Simulation summary

[HSE06 + Boltzmann transport with a constant mean free path] ZrNiH₃ (Cmcm, No. 63), r2SCAN structure, axes a < c < b (remark: the same calculation in r2SCAN missed its lab check): apparent Hall density at T = 295 K based on the magnitude of the average RH = 29.2 ×10²² cm⁻³, Hall mobility μH at 295 K per nanometer of mean free path = 0.141 cm²/Vs
[LAK + Boltzmann transport with a constant mean free path] D019 Al₃Y (P6₃/mmc, No. 194), r2SCAN structure (remark: the same calculation in r2SCAN missed its lab check; so anisotropic that a polycrystal's value can lie far from the mean): apparent Hall density at T = 295 K based on the magnitude of the average RH = 3.28 ×10²² cm⁻³, Hall mobility μH at 295 K per nanometer of mean free path = 1.07 cm²/Vs
[PBEsol + Boltzmann transport with a constant mean free path] dinickel germanide (P6₃/mmc, No. 194), r2SCAN structure (remark: the same calculation in r2SCAN missed its lab check; the lattice has imaginary phonons at 295 K in one or more functionals): apparent Hall density at T = 295 K based on the magnitude of the average RH = 10.2 ×10²² cm⁻³, Hall mobility μH at 295 K per nanometer of mean free path = 0.735 cm²/Vs
[PBEsol + Boltzmann transport with a constant mean free path] ScRuGe (P-62m, No. 189), r2SCAN structure (remark: the same calculation in r2SCAN missed its lab check; the mean Hall coefficient's sign depends on the scattering that is assumed; so anisotropic that a polycrystal's value can lie far from the mean; numerically unsure, as it hardly conducts in one direction): apparent Hall density at T = 295 K based on the magnitude of the average RH = 0.540 ×10²² cm⁻³
[PBEsol + Boltzmann transport with a constant mean free path] AlB2-type zirconium diboride, r2SCAN structure (remark: the same calculation in r2SCAN missed its lab check): apparent Hall density at T = 295 K based on the magnitude of the average RH = 0.354 ×10²² cm⁻³, Hall mobility μH at 295 K per nanometer of mean free path = 7.57 cm²/Vs
[r2SCAN + Boltzmann transport with a constant mean free path] Li2AuSn (F-43m), r2SCAN structure (remark: this method missed its lab check): apparent Hall density at T = 295 K based on the magnitude of the average RH = 2.72 ×10²² cm⁻³, Hall mobility μH at 295 K per nanometer of mean free path = 1.92 cm²/Vs
[HSE06 + Boltzmann transport with a constant mean free path] Ca₅Pd₂ (C2/c, No. 15), r2SCAN structure, axes b < c < a (remark: the same calculation in r2SCAN missed its lab check): apparent Hall density at T = 295 K based on the magnitude of the average RH = 1.62 ×10²² cm⁻³, Hall mobility μH at 295 K per nanometer of mean free path = 1.57 cm²/Vs
[LAK + Boltzmann transport with a constant mean free path] LaOs4B4 (P42/n), r2SCAN structure (remark: the same calculation in r2SCAN missed its lab check): apparent Hall density at T = 295 K based on the magnitude of the average RH = 1.58 ×10²² cm⁻³, Hall mobility μH at 295 K per nanometer of mean free path = 1.93 cm²/Vs
[LAK + Boltzmann transport with a constant mean free path] HfPdGa (P-62c, No. 190), r2SCAN structure (remark: the same calculation in r2SCAN missed its lab check; so anisotropic that a polycrystal's value can lie far from the mean): apparent Hall density at T = 295 K based on the magnitude of the average RH = 0.960 ×10²² cm⁻³, Hall mobility μH at 295 K per nanometer of mean free path = 1.62 cm²/Vs
[r2SCAN + Boltzmann transport with a constant mean free path] 4H-Ag (P63/mmc), r2SCAN structure (remark: this method missed its lab check): apparent Hall density at T = 295 K based on the magnitude of the average RH = 8.64 ×10²² cm⁻³, Hall mobility μH at 295 K per nanometer of mean free path = 0.841 cm²/Vs
[LAK + Boltzmann transport with a constant mean free path] La2InSi2 (Pbam), r2SCAN structure, axes c < a < b (remark: the same calculation in r2SCAN missed its lab check; so anisotropic that a polycrystal's value can lie far from the mean): apparent Hall density at T = 295 K based on the magnitude of the average RH = 0.543 ×10²² cm⁻³, Hall mobility μH at 295 K per nanometer of mean free path = 3.53 cm²/Vs
[r2SCAN with spin–orbit coupling + Boltzmann transport with a constant mean free path] B32 LiGa, r2SCAN structure (remark: the same calculation in r2SCAN missed its lab check; may not be converged): apparent Hall density at T = 295 K based on the magnitude of the average RH = 0.956 ×10²² cm⁻³, Hall mobility μH at 295 K per nanometer of mean free path = 0.818 cm²/Vs
[PBEsol + Boltzmann transport with a constant mean free path] ZrCuSi₂ (P4/nmm, No. 129), r2SCAN structure (remark: the same calculation in r2SCAN missed its lab check): apparent Hall density at T = 295 K based on the magnitude of the average RH = 1.30 ×10²² cm⁻³, Hall mobility μH at 295 K per nanometer of mean free path = 3.08 cm²/Vs
[r2SCAN with spin–orbit coupling + Boltzmann transport with a constant mean free path] Lu₆Ni₂Ga (Immm, No. 71), r2SCAN structure, axes a < b < c (remark: the same calculation in r2SCAN missed its lab check): apparent Hall density at T = 295 K based on the magnitude of the average RH = 1.69 ×10²² cm⁻³, Hall mobility μH at 295 K per nanometer of mean free path = 1.02 cm²/Vs
[PBEsol + Boltzmann transport with a constant mean free path] Hf₂Be₁₇ (R-3m, No. 166), r2SCAN structure (remark: the same calculation in r2SCAN missed its lab check): apparent Hall density at T = 295 K based on the magnitude of the average RH = 2.74 ×10²² cm⁻³, Hall mobility μH at 295 K per nanometer of mean free path = 1.25 cm²/Vs
[HSE06 + Boltzmann transport with a constant mean free path] pyrite-type rhodium ditelluride, r2SCAN structure (remark: the same calculation in r2SCAN missed its lab check): apparent Hall density at T = 295 K based on the magnitude of the average RH = 3.60 ×10²² cm⁻³, Hall mobility μH at 295 K per nanometer of mean free path = 1.13 cm²/Vs
[LAK + Boltzmann transport with a constant mean free path] LuZn₃ (Pnma, No. 62), r2SCAN structure, axes b < a < c (remark: the same calculation in r2SCAN missed its lab check): apparent Hall density at T = 295 K based on the magnitude of the average RH = 2.15 ×10²² cm⁻³, Hall mobility μH at 295 K per nanometer of mean free path = 1.79 cm²/Vs
[LAK + Boltzmann transport with a constant mean free path] SnTaS₂ (P6₃/mmc, No. 194), r2SCAN structure (remark: the same calculation in r2SCAN missed its lab check; may not be converged; so anisotropic that a polycrystal's value can lie far from the mean): apparent Hall density at T = 295 K based on the magnitude of the average RH = 3.73 ×10²² cm⁻³, Hall mobility μH at 295 K per nanometer of mean free path = 0.727 cm²/Vs
[r2SCAN with spin–orbit coupling + Boltzmann transport with a constant mean free path] Ti₅Ge₃ (P6₃/mcm, No. 193), r2SCAN structure (remark: the same calculation in r2SCAN missed its lab check): apparent Hall density at T = 295 K based on the magnitude of the average RH = 6.06 ×10²² cm⁻³, Hall mobility μH at 295 K per nanometer of mean free path = 0.439 cm²/Vs
[PBEsol + Boltzmann transport with a constant mean free path] hexagonal close-packed metallic lead, r2SCAN structure (remark: the same calculation in r2SCAN missed its lab check): apparent Hall density at T = 295 K based on the magnitude of the average RH = 17.8 ×10²² cm⁻³, Hall mobility μH at 295 K per nanometer of mean free path = 0.409 cm²/Vs
[PBEsol + Boltzmann transport with a constant mean free path] Y3WB7 (Cmcm), r2SCAN structure, axes a < c < b (remark: the same calculation in r2SCAN missed its lab check): apparent Hall density at T = 295 K based on the magnitude of the average RH = 0.339 ×10²² cm⁻³, Hall mobility μH at 295 K per nanometer of mean free path = 2.73 cm²/Vs
[r2SCAN + Boltzmann transport with a constant mean free path] Lu₅Ir₂ (C2/c, No. 15), r2SCAN structure, axes b < c < a (remark: this method missed its lab check): apparent Hall density at T = 295 K based on the magnitude of the average RH = 1.16 ×10²² cm⁻³, Hall mobility μH at 295 K per nanometer of mean free path = 1.71 cm²/Vs
[HSE06 + Boltzmann transport with a constant mean free path] ZrRhGa (P-62m, No. 189), r2SCAN structure (remark: the same calculation in r2SCAN missed its lab check; so anisotropic that a polycrystal's value can lie far from the mean): apparent Hall density at T = 295 K based on the magnitude of the average RH = 4.09 ×10²² cm⁻³, Hall mobility μH at 295 K per nanometer of mean free path = 0.844 cm²/Vs
[r2SCAN with spin–orbit coupling + Boltzmann transport with a constant mean free path] rock-salt lanthanum antimonide (Fm-3m, No. 225), r2SCAN structure (remark: the same calculation in r2SCAN missed its lab check; without dispersion, so weakly bound layers or chains may lie too far apart; its Fermi surface is small, so slight doping could change this greatly): apparent Hall density at T = 295 K based on the magnitude of the average RH = 0.0829 ×10²² cm⁻³, Hall mobility μH at 295 K per nanometer of mean free path = 4.08 cm²/Vs
[LAK + Boltzmann transport with a constant mean free path] monoclinic Nb₆C₅, r2SCAN structure, axes c < a < b (remark: the same calculation in r2SCAN missed its lab check): apparent Hall density at T = 295 K based on the magnitude of the average RH = 2.12 ×10²² cm⁻³, Hall mobility μH at 295 K per nanometer of mean free path = 1.79 cm²/Vs
[PBEsol + Boltzmann transport with a constant mean free path] LaNi₄Si (Cmmm, No. 65), r2SCAN structure, axes c < a < b (remark: the same calculation in r2SCAN missed its lab check): apparent Hall density at T = 295 K based on the magnitude of the average RH = 6.87 ×10²² cm⁻³, Hall mobility μH at 295 K per nanometer of mean free path = 0.764 cm²/Vs
[HSE06 + Boltzmann transport with a constant mean free path] YMg₄Cu (Cmmm, No. 65), r2SCAN structure, axes c < a < b (remark: the same calculation in r2SCAN missed its lab check; so anisotropic that a polycrystal's value can lie far from the mean): apparent Hall density at T = 295 K based on the magnitude of the average RH = 3.96 ×10²² cm⁻³, Hall mobility μH at 295 K per nanometer of mean free path = 0.801 cm²/Vs
[r2SCAN with spin–orbit coupling + Boltzmann transport with a constant mean free path] Rh2P (Fm-3m), r2SCAN structure (remark: the same calculation in r2SCAN missed its lab check): apparent Hall density at T = 295 K based on the magnitude of the average RH = 2.54 ×10²² cm⁻³, Hall mobility μH at 295 K per nanometer of mean free path = 2.55 cm²/Vs
[HSE06 + Boltzmann transport with a constant mean free path] ZrIrSn (P-62c, No. 190), r2SCAN structure (remark: the same calculation in r2SCAN missed its lab check; so anisotropic that a polycrystal's value can lie far from the mean): apparent Hall density at T = 295 K based on the magnitude of the average RH = 0.405 ×10²² cm⁻³, Hall mobility μH at 295 K per nanometer of mean free path = 3.85 cm²/Vs
[r2SCAN with spin–orbit coupling + Boltzmann transport with a constant mean free path] Lu₂ReC₂ (Pnma, No. 62), r2SCAN structure, axes b < a < c (remark: the same calculation in r2SCAN missed its lab check): apparent Hall density at T = 295 K based on the magnitude of the average RH = 1.63 ×10²² cm⁻³, Hall mobility μH at 295 K per nanometer of mean free path = 1.44 cm²/Vs
[r2SCAN with spin–orbit coupling + Boltzmann transport with a constant mean free path] CaPtGa (Pnma, No. 62), r2SCAN structure, axes b < a < c (remark: the same calculation in r2SCAN missed its lab check; the mean Hall coefficient's sign depends on the scattering that is assumed; so anisotropic that a polycrystal's value can lie far from the mean): apparent Hall density at T = 295 K based on the magnitude of the average RH = 4.52 ×10²² cm⁻³, Hall mobility μH at 295 K per nanometer of mean free path = 0.785 cm²/Vs
[LAK + Boltzmann transport with a constant mean free path] LaRh₂Si₂ (I4/mmm, No. 139), r2SCAN structure (remark: the same calculation in r2SCAN missed its lab check): apparent Hall density at T = 295 K based on the magnitude of the average RH = 9.24 ×10²² cm⁻³, Hall mobility μH at 295 K per nanometer of mean free path = 0.417 cm²/Vs